Q: What does GGA-PBEsol give for the (001) surface of CrTh2N3 in Immm?
A: The electron work function is 2.07 eV.

Task: estimate the r²SCAN result for KBaNbMoO$_6$ in No. 70.
Answer: E(lowest non-FM order) − E(FM) -44 meV per magnetic atom

Q: What does r²SCAN give for BaY$_3$InSi$_2$ in No. 6?
A: The ΔH$_f$ is -0.71 eV per atom.

Q: What does r²SCAN give for Ca$_4$N$_2$ClF in No. 166?
A: The ΔH$_f$ is -2.04 eV per atom.

Task: estimate the r²SCAN result for Li5MgMn2N3S in Pc.
Answer: volume 11.6 Å³ per atom

Task: estimate the r2SCAN+rVV10 result for Mg2WSe4 in P21/m.
Answer: crystal density 6.32 g/cm3, energy above the lowest-energy combination of other phases 96 meV per atom, crystal binding energy relative to isolated atoms 4.27 eV per atom and DOS(E$_F$) 0.03 per eV per atom

Q: What does r²SCAN give for CuMgAuO2 in Cccm?
A: The ΔH$_f$ is -1.20 eV per atom.

Task: estimate the r²SCAN result for Co$_5$Pd$_3$ in No. 123.
Answer: ΔH$_f$ 0.00 eV per atom

Q: What does r²SCAN give for Y$_2$In$_3$N$_5$ in No. 10?
A: The volume is 15.2 Å³ per atom.

Q: What does r²SCAN give for Be$_2$GeON$_2$ in No. 186?
A: The magnetic moment per atom is 0.00 μB per atom.

Task: estimate the r2SCAN+rVV10 result for ZnRh$_2$SnO$_6$ in No. 4.
Answer: ΔH$_f$ -1.37 eV per atom

Task: estimate the r²SCAN result for Tc$_4$CN in No. 187.
Answer: calculated VBM–CBM gap 0.00 eV

Q: What does r²SCAN give for Zr$_4$W$_2$Re$_7$ in No. 166?
A: The magnetic moment per atom is 0.00 μB per atom.

Task: estimate the r²SCAN result for the (111) surface of Ta24Os5Au3 in C222.
Answer: E$_{surf}$ 2.79 J/m²

Task: estimate the r2SCAN+rVV10 result for Ag$_2$SiSe$_3$ in No. 36 (non-spin-polarized).
Answer: crystal density 5.51 g/cm3 and crystal binding energy relative to isolated atoms 3.50 eV per atom

Q: What does r2SCAN+rVV10 give for NiZnAsBr in No. 6?
A: The crystal density is 5.86 g/cm3, the energy above the lowest-energy combination of other phases is 38 meV per atom, the crystal binding energy relative to isolated atoms is 3.30 eV per atom and the DOS(E$_F$) is 0.24 per eV per atom.

Q: What does r²SCAN give for Sr4TaP in P-3m1 (remark: the magnetic order is undecided)?
A: The site magnetic moment (max.) is 0.13 μ_B, the magnetization is 0.00 T and the modulus of the electron spin polarization P(E$_F$) is 5 %.

Q: What does r2SCAN+rVV10 give for Cd$_4$AlPTe$_4$ in No. 216?
A: The magnetic moment per atom is 0.00 μB per atom.

Task: estimate the r2SCAN+U result for Sr$_3$MnO$_5$ in No. 11.
Answer: ΔH$_f$ -2.74 eV per atom

Task: estimate the r²SCAN result for the (11$\bar{2}$4) Ca$_2$MnAl$_3$ surface in No. 194.
Answer: E$_{surf}$ 1.05 J/m²

Q: What does r²SCAN give for LiFeGe in No. 11?
A: The site magnetic moment (max.) is 2.72 μ_B, the magnetization is 0.00 T, the modulus of the electron spin polarization P(E$_F$) is 0.00 % and the E(lowest non-FM order) − E(FM) is -15 meV per magnetic atom.

Q: What does r²SCAN give for Ba$_5$YbIn$_4$F$_{24}$ in No. 83 (remark: the magnetic order is undecided)?
A: The magnetic moment per atom is 0.01 μB per atom.

Q: What does r2SCAN+rVV10 give for SnRu$_2$Se$_4$ in No. 62?
A: The ΔH$_f$ is -0.24 eV per atom.

Q: What does r2SCAN+rVV10 give for AgGaSnO$_2$ in No. 24?
A: The magnetic moment per atom is 0.00 μB per atom.